Computed values

| Compound | Space group | Method | Result |
|---|---|---|---|
| Ca3Pt2Al2 | Pbcm | r²SCAN | dNN(Pt–Al) 2.52 angstrom; dNN(Ca–Pt) 2.98 angstrom; dNN(Ca–Al) 3.03 angstrom |
| Sr5Sb2OS | No. 123 | r2SCAN+rVV10 | dNN(Sr–O) 2.43 angstrom; dNN(Sr–S) 2.87 angstrom; dNN(Sr–Sb) 3.37 angstrom |
| Cs2GeTe2S | No. 12 | r2SCAN+rVV10 | dNN(Ge–S) 2.31 angstrom; dNN(Ge–Te) 2.52 angstrom; dNN(Cs–Te) 3.70 angstrom |
| InNiLa2 | No. 123 | r²SCAN | dNN(La–Ni) 3.05 angstrom; dNN(La–In) 3.48 angstrom |
| RuLu2B6 | No. 55 | r²SCAN | shortest B–B bond length 1.72 angstrom; dNN(Ru–B) 2.31 angstrom; dNN(Lu–B) 2.54 angstrom |
| Sn2TlSbO8 | No. 65 | r²SCAN | dNN(Sb–O) 1.97 angstrom; dNN(Sn–O) 2.05 angstrom; dNN(Tl–O) 2.16 angstrom |
| Pu2NpTl3Te6 | No. 12 | r2SCAN+rVV10 | dNN(Np–Te) 3.15 angstrom; dNN(Pu–Te) 3.15 angstrom; dNN(Tl–Te) 3.44 angstrom |
| SnLa5Ge2 | No. 140 | r²SCAN | dNN(La–Ge) 3.07 angstrom; dNN(La–Sn) 3.53 angstrom |
| K2GeI6O18 | No. 148 | r²SCAN | dNN(I–O) 1.81 angstrom; dNN(Ge–O) 1.90 angstrom; dNN(K–O) 2.76 angstrom |
| SnAu3Ca3 | No. 12 | r²SCAN | dNN(Au–Sn) 2.70 angstrom; shortest Au–Au bond length 2.80 angstrom; dNN(Ca–Au) 3.11 angstrom |
| CoTi(PO4)2 | P1 | r2SCAN+U | dNN(P–O) 1.48 angstrom; dNN(Ti–O) 1.86 angstrom; dNN(Co–O) 1.99 angstrom |
| Mo3W4V4 | No. 139 | r²SCAN | shortest V–V bond length 2.64 angstrom; dNN(V–Mo) 2.67 angstrom; dNN(V–W) 2.67 angstrom; dNN(W–Mo) 2.70 angstrom |